Computed values

Calculations on AlB2-type niobium diboride (P6/mmm) with r²SCAN yield a cell length a of 3.101 Å and a lattice parameter c of 3.323 Å. In the lab, NbB2 (P6/mmm) shows a = 3.1, c = 3.264 Å (C32, Nb-rich).
With r²SCAN, we obtain for InGa₂Bi₃ (P2/m) a cell length a of 3.505 Å, a unit-cell edge length b of 4.576 Å, a lattice parameter c of 3.419 Å, a theoretical density of 8.898 g/cm3, a nearest-neighbor distance averaged over all atoms of 3.201 Å and an average distance between In and its 12 nearest neighbours of 3.411 Å.
Calculations on Mn substituting for Hf in rock-salt HfN (Fm-3m) (12.5% Mn) with GGA-PBEsol yield a cell length a of 4.488 Å, an average of the 6 shortest interatomic distances from the doping site of 2.278 Å and a per-atom volume change ΔV/V0 of -0.912 %.
Calculations on WGeAs (C2/m) with r²SCAN yield a cell length a of 9.227 Å, a unit-cell edge length b of 3.300 Å and a lattice parameter c of 7.685 Å.
With r²SCAN, we obtain for Si₄C₃Ge (Pm) a cell length a of 5.415 Å, a unit-cell edge length b of 3.223 Å and a lattice parameter c of 5.756 Å.
With GGA-PBEsol, we obtain for a film with its surfaces parallel to the (110) planes of V₂Ga (≈11-Å-thick layer) a cell length a of 4.393 Å, a unit-cell edge length b of 8.366 Å, a nearest-neighbor distance averaged over all atoms of 2.505 Å and a thickness between the outermost atoms of 9.249 Å.
Calculations on a S substitutional on P (S_P) (site 5 of 5) in Ba₂P₇I (P2₁/m) (1/28 substitution) with HSE yield a cell length a of 6.379 Å, a unit-cell edge length b of 7.002 Å, a lattice parameter c of 12.21 Å, an average of the 3 shortest interatomic distances from the doping site of 2.514 Å and a per-atom volume change ΔV/V0 of -0.026 %.
With r²SCAN, we obtain for scheelite-type zirconium germanate a cell length a of 4.873 Å and a lattice parameter c of 10.59 Å. In experiments on ZrGeO4 (I41/a), a = 4.866, c = 10.55 Å (X-ray diffraction).